Simulation summary

When the reaction AsH3(g) + H* → AsH2* + H2(g) (exchange with a surface group; the two bonds swap partners) at a surface Si atom that is rebonded to a step on H-terminated Si(001)-(2×1) with rebonded SB steps (4.73 nm² cell) is calculated with transition-state theory on RPBE//r2SCAN+rVV10 (remark: not checked against measurements; a lower path may exist), the log10 of the rate of crossing the barrier in s⁻¹ (from the gas at 1 Torr, per free site, 400 °C) is -12.8, the log10 of the rate of crossing the barrier in s⁻¹ (from the gas at 1 Torr, per free site, 600 °C) is -9.1, the log10 of the rate of crossing the barrier in s⁻¹ (from the gas at 1 Torr, per free site, 800 °C) is -6.7 and the log10 of the rate of crossing the barrier in s⁻¹ (from the gas at 1 Torr, per free site, 1000 °C) is -5.1.
When the reaction SiCl3CH3(g) → SiCl2CH3* + Cl* (dissociative adsorption) at two neighbouring top atoms (bare Si and bare Si) on otherwise hydrogen-covered 4H-SiC(0001) (0.98 nm² cell) is calculated with transition-state theory on RPBE//r2SCAN+rVV10 (remark: r2SCAN+rVV10 missed its lab check on barriers; a spin crossing wasn't calculated; its electronic state is in doubt), the log10 of the rate of crossing the barrier in s⁻¹ (from the gas at 1 Torr, per free site, 1100 °C) is -1.7, the log10 of the rate of crossing the barrier in s⁻¹ (from the gas at 1 Torr, per free site, 1350 °C) is -1.2 and the log10 of the rate of crossing the barrier in s⁻¹ (from the gas at 1 Torr, per free site, 1600 °C) is -0.8.
We ran transition-state theory on HSE06-D3(BJ)//r2SCAN+rVV10 with a ωB97M-V cluster correction on the etch step (*O)3Si(CF3) + H2O(g) → (*O)2Si(CF3)(OH) + *OH (H2O breaking the Si-O back bond) on single-silanol-terminated (101) surface of α-cristobalite SiO2 with a hydroxyl density of 4.9 nm⁻² (1.63 nm² cell) (remark: r2SCAN+rVV10 missed its lab check on barriers; a higher saddle may lie on the way) and found that its log10 of the rate of crossing the barrier in s⁻¹ (from the gas at 1 Torr, per free site, 25 °C) is -15.0, its log10 of the rate of crossing the barrier in s⁻¹ (from the gas at 1 Torr, per free site, 250 °C) is -7.8, its log10 of the rate of crossing the barrier in s⁻¹ (from the gas at 1 Torr, per free site, 600 °C) is -3.8, its log10 of the rate constant of crossing the barrier in s⁻¹ (from the adsorbed state, 25 °C) is -12.0, its log10 of the rate constant of crossing the barrier in s⁻¹ (from the adsorbed state, 250 °C) is -1.6 and its log10 of the rate constant of crossing the barrier in s⁻¹ (from the adsorbed state, 600 °C) is 3.9.
When the etch step CF4(g) → CF3 (on 1 O) + F (on 1 Ti) (CF4 breaking its C-F bond) on bare anatase TiO2(101) (1.16 nm² cell) is calculated with transition-state theory on rev-vdW-DF2//r2SCAN+rVV10 (remark: not checked against measurements), the log10 of the rate of crossing the barrier in s⁻¹ (from the gas at 1 Torr, per free site, 25 °C) is -33.0, the log10 of the rate of crossing the barrier in s⁻¹ (from the gas at 1 Torr, per free site, 250 °C) is -17.8, the log10 of the rate of crossing the barrier in s⁻¹ (from the gas at 1 Torr, per free site, 600 °C) is -9.5, the log10 of the rate constant of crossing the barrier in s⁻¹ (from the adsorbed state, 25 °C) is -25.3 and the log10 of the rate constant of crossing the barrier in s⁻¹ (from the adsorbed state, 250 °C) is -9.2.
We ran transition-state theory on rev-vdW-DF2//r2SCAN+rVV10 on the etch step (*N)2(*NH)GeF + H2O(g) → (*N)2GeF(OH)···*NH2 (H2O adding across the Ge-N back bond (to *NH); Ge in place of the reacting Si atom) on NH2/NH-terminated β-Si3N4(0001) (6.0 NH2/nm², 6.0 NH/nm²) (1.50 nm² cell) (remark: r2SCAN+rVV10 missed its lab check on barriers) and found that its log10 of the rate of crossing the barrier in s⁻¹ (from the gas at 1 Torr, per free site, 25 °C) is -12.3, its log10 of the rate of crossing the barrier in s⁻¹ (from the gas at 1 Torr, per free site, 250 °C) is -6.4, its log10 of the rate of crossing the barrier in s⁻¹ (from the gas at 1 Torr, per free site, 600 °C) is -3.1, its log10 of the rate constant of crossing the barrier in s⁻¹ (from the adsorbed state, 25 °C) is -9.3, its log10 of the rate constant of crossing the barrier in s⁻¹ (from the adsorbed state, 250 °C) is -0.6 and its log10 of the rate constant of crossing the barrier in s⁻¹ (from the adsorbed state, 600 °C) is 4.0.
When the etch step *NH + HBr(g) → Br (on 1 Ga) + *NH-H (HBr splitting its H-Br bond; once the site has reacted with 1 HBr) on (10-10) face of GaN with no preadsorbed species (0.99 nm² cell) is calculated with transition-state theory on r2SCAN+rVV10 (remark: not checked against measurements), the log10 of the rate of crossing the barrier in s⁻¹ (from the gas at 1 Torr, per free site, 25 °C) is 4.8, the log10 of the rate of crossing the barrier in s⁻¹ (from the gas at 1 Torr, per free site, 250 °C) is 3.9, the log10 of the rate of crossing the barrier in s⁻¹ (from the gas at 1 Torr, per free site, 600 °C) is 3.6, the log10 of the rate constant of crossing the barrier in s⁻¹ (from the adsorbed state, 25 °C) is 5.9, the log10 of the rate constant of crossing the barrier in s⁻¹ (from the adsorbed state, 250 °C) is 8.5 and the log10 of the rate constant of crossing the barrier in s⁻¹ (from the adsorbed state, 600 °C) is 10.0.
We ran transition-state theory on r2SCAN+rVV10 on the etch step (*Ge)(*Si)GeCl2 + Cl2(g) → (*Si)GeCl3 + *GeCl (Cl2 breaking the Ge-Ge back bond; once the site has reacted with 1 Cl2) on Si0.5Ge0.5(100)-(2×1):Cl (one Cl per dimer atom) (at the Ge that starts bonded to Cl at 2.18, Cl at 2.27, Si at 2.44 and Ge at 2.52 Å, whose 2.52 Å bond breaks, 1.22 nm² cell) (remark: this method missed its lab check on barriers; a lower path may exist; includes the strain of a crowded layer; one random arrangement of the alloy) and found that its log10 of the rate of crossing the barrier in s⁻¹ (from the gas at 1 Torr, per free site, 25 °C) is -4.1, its log10 of the rate of crossing the barrier in s⁻¹ (from the gas at 1 Torr, per free site, 250 °C) is -1.2 and its log10 of the rate of crossing the barrier in s⁻¹ (from the gas at 1 Torr, per free site, 600 °C) is 0.4.
We ran transition-state theory on RPBE//r2SCAN+rVV10 on the ligand transfer F* + GaCl3 → Cl* + GaFCl2, which hands Cl to the added Al atom (originally bonded to 5 F) on α-AlF3(01-12) with one extra AlF3 formula unit (1.92 nm² cell) (remark: r2SCAN+rVV10 missed its lab check on barriers; a higher saddle may lie on the way; a lower path may exist; the barrier may be largely the molecule's release from another site; the products lie above the transition state; this method's largest rise lies between other states) and found that its log10 of the rate of crossing the barrier in s⁻¹ (from the gas at 1 Torr, per free site, 350 °C) is -4.8, its log10 of the rate constant of crossing the barrier in s⁻¹ (from the adsorbed state, 150 °C) is 1.1, its log10 of the rate constant of crossing the barrier in s⁻¹ (from the adsorbed state, 250 °C) is 3.5 and its log10 of the rate constant of crossing the barrier in s⁻¹ (from the adsorbed state, 350 °C) is 5.1.
When the etch step CH2F2(g) → CH2F (on 1 O and 1 Sr) + F (on 2 Sr) (CH2F2 breaking its C-F bond) on pristine tetragonal SrTiO3(001) with SrO termination (1.21 nm² cell) is calculated with transition-state theory on r2SCAN+rVV10 (remark: not checked against measurements), the log10 of the rate of crossing the barrier in s⁻¹ (from the gas at 1 Torr, per free site, 25 °C) is -20.7, the log10 of the rate of crossing the barrier in s⁻¹ (from the gas at 1 Torr, per free site, 250 °C) is -11.0, the log10 of the rate of crossing the barrier in s⁻¹ (from the gas at 1 Torr, per free site, 600 °C) is -5.6, the log10 of the rate constant of crossing the barrier in s⁻¹ (from the adsorbed state, 25 °C) is -18.5, the log10 of the rate constant of crossing the barrier in s⁻¹ (from the adsorbed state, 250 °C) is -5.3 and the log10 of the rate constant of crossing the barrier in s⁻¹ (from the adsorbed state, 600 °C) is 1.8.
When the reaction Ge2H6(g) → Ge2H5* + H* (dissociative adsorption) at neighbouring atoms of two dimers in one row (bare Ge and bare Ge) on clean Ge(001)-2×1 (2.56 nm² cell) is calculated with transition-state theory on r2SCAN+rVV10 (remark: this method missed its lab check on barriers), the log10 of the rate of crossing the barrier in s⁻¹ (from the gas at 1 Torr, per free site, 300 °C) is 2.2, the log10 of the rate of crossing the barrier in s⁻¹ (from the gas at 1 Torr, per free site, 400 °C) is 2.0, the log10 of the rate of crossing the barrier in s⁻¹ (from the gas at 1 Torr, per free site, 500 °C) is 1.9, the log10 of the rate constant of crossing the barrier in s⁻¹ (from the adsorbed state, 300 °C) is 8.2, the log10 of the rate constant of crossing the barrier in s⁻¹ (from the adsorbed state, 400 °C) is 8.7 and the log10 of the rate constant of crossing the barrier in s⁻¹ (from the adsorbed state, 500 °C) is 9.0.